hybrid DFT (HSE06) predicts that KIn3Br4 [R3m] has a theoretical least direct gap of 2.25 eV.
DFT (r2SCAN) predicts that rhombohedral O3Rb2Sn2 [R-3m, #166] has a theoretical least direct gap of 1.40 eV.
hybrid DFT (HSE06) gives orthorhombic Cs2Te3 [Cmc2_1, #36] a theoretical least direct gap of 1.30 eV.
hybrid DFT (HSE06) gives tetragonal BGeLiO4 [I-4, #82] a theoretical least direct gap of 7.11 eV, a density of 3.66 g/cm³ and an energy above competing phases of -26 meV/atom.
hybrid DFT (HSE06) gives BaHI [P4/nmm] a theoretical least direct gap of 3.67 eV.
r²SCAN+U gives MnTiO3 [R3c] a theoretical least direct gap of 2.43 eV.
hybrid DFT (HSE06) gives NaYO2 [C2/c] a theoretical least direct gap of 5.92 eV, a density of 4.40 g/cm³ and an energy above competing phases of -116 meV/atom.
hybrid DFT (HSE06) predicts that tetragonal Co4Li2O5 [I-4m2, #119] has a theoretical least direct gap of 3.08 eV.